DFT results

Cu2Ge (P4/nmm), (001) surface, 11.9 Å film / WC (remark: doubtful) / density of states within about 0.2 eV of the Fermi level: 0.374 states/eV per atom
tetragonal Zn2PAt(110) (I-42d), 4.2 Å thick layer / PBEsol / electron affinity: 3.3 eV
orthorhombic Sr3Au6Zn3Al2Ga (F222) / PET-OMat-S (machine-learned potential) / bulk modulus: 63 GPa
InGa3Se3S (R3m), neutral Ga-on-Se antisite (site 1 of 3), 32-atom cell / HSE06+D3(BJ) / theoretical widest gap near the Fermi level: 0.412 eV / theoretical gap between filled and empty levels: 0.000 eV
tetragonal Nb4NiAs (P4/mcc), neutral arsenic on the nickel site, 24 atoms per supercell / r2SCAN / density of states within about 0.4 eV of the Fermi level: 0.753 states/eV per atom
IrAg2CuAl4 (P3m1), neutral Ir-on-Al antisite (next to 3 Ir), 32-atom cell / TM / density of states within about 0.4 eV of the Fermi level: 0.300 states/eV per atom
G-phase Ti6Co7Al16, neutral cobalt on the titanium site, 29-atom supercell, referenced to the pure elements / PET-OMat-S (machine-learned potential) / formation energy: 0.5 eV
orthorhombic LuSBr (Pmmn), neutral hydrogen in an interstitial position, 24 atoms per supercell / r2SCAN+D3(BJ) / net spin moment of the cell: 1 μB / largest spin moment on one atom: 0.399 μB
RbGeSbBr6 (P312), neutral Li interstitial, 27-atom cell / HSE06 (remark: doubtful: the cell's symmetry or starting geometry may have kept it from a lower structure) / largest shift of a host atom: 0.453 Å
monoclinic MgBe2Te3 (Cc), gallium at the beryllium position (site 1 of 2), 1 out of 12 / HSE06 / substitution energy: 1.3 eV
monoclinic Fe2Co5Pd5 (C2/m) / PET-OMat-S (machine-learned potential) / shear modulus (Hill average): 64.85 GPa / Young's modulus (Hill average): 169.0 GPa / highest zone-centre vibration of the computed cell: 236.7 cm⁻¹ / Poisson's ratio (Hill average): 0.303 / longitudinal speed of sound in a polycrystal: 4.815 km/s / transverse speed of sound in a polycrystal: 2.558 km/s
rhombohedral SrCaRuCuO6 (R3) / optB88-vdW / largest spin moment on one atom: 0.990 μB
triclinic Sn3Te2S2 (P-1) / PBEsol / volume: 28 Å³ per atom
trigonal TlCdAsBr6 (P312), neutral thallium on the bromine site, 27-atom supercell, referenced to the pure elements / HSE06 (remark: doubtful: it includes the strain energy of another functional's geometry) / formation energy: 1.6 eV
TiNb2N3 (P-6m2), (11-20) surface, 4.4 Å film / HSE06 / theoretical band gap: 0.0 eV
Ba4Pd2TeS (Imma) / HSE06 / volume: 37 Å³ per atom
triclinic Ru2RhCo2Al5 (P1), platinum at the cobalt position (14-fold site), 1 out of 6 / vdW-DF3-opt1 / density of states within about 0.4 eV of the Fermi level: 0.413 states/eV per atom
trigonal Rh2Te (P31m), neutral tellurium on the rhodium site (4-fold site), supercell of 27 atoms, under rhodium-rich conditions / r2SCAN+SOC (remark: doubtful: it includes the strain energy of another functional's geometry) / formation energy: 2.6 eV
monoclinic YTiSi2O7 (C2), hydrogen at the oxygen position (site 2 of 4), doped with 7.14% hydrogen / HSEsol / theoretical widest gap near the Fermi level: 2.569 eV / theoretical gap between filled and empty levels: 1.310 eV / net spin moment of the cell: 3 μB / largest spin moment on one atom: 1.290 μB
hexagonal BaPtZn (P6_3/mmc), neutral platinum monovacancy, 24-atom supercell, referenced to the pure elements / PBEsol / formation energy: 1.7 eV
monoclinic PdPt5B4 (C2) / PET-OMAD-S (machine-learned potential) / volume: 12 Å³ per atom
tetragonal TiCoAl (I4mm) / EAM (force field) (remark: doubtful: it relaxed to a cell whose proportions differ from the given one's by over 8%) / shear modulus (Hill average): 42.61 GPa / Young's modulus (Hill average): 112.6 GPa / elastic constant C11: 178.9 GPa / elastic constant C12: 57.78 GPa / elastic constant C13: 90.46 GPa / elastic constant C33: 117.6 GPa
NaZnP (P63/mmc), Al substituting for Zn, 1 in 8 / HSE06 / theoretical gap between filled and empty levels: 0.000 eV
kieserite-type H2MnSeO5, copper at the manganese position, 1 out of 4 / PBEsol+DMFT (remark: not the ground state) / largest lasting moment of a d shell in the paramagnet: 4.842 μB / largest instantaneous moment of a d shell: 4.857 μB